[r2SCAN] orthorhombic ordered Ba0.5Sr0.5PbO3 (Pmc21), (001)-oriented surface: specific surface energy = 1.0 J/m²
[r2SCAN] rhombohedral Ag3 Se3 Sm1 (R-3), (2-1-13)-oriented surface: specific surface energy = 0.3 J/m²
[r2SCAN] orthorhombic C1 Ga1 Hf2 Zr1 (Cmcm), (150)-oriented surface: specific surface energy = 2.1 J/m²
[r2SCAN] monoclinic Hf1 Mg1 Na2 O12 P2 S1 (Cc), (100)-oriented surface (remark: perhaps lowered by a distortion): specific surface energy = 0.9 J/m²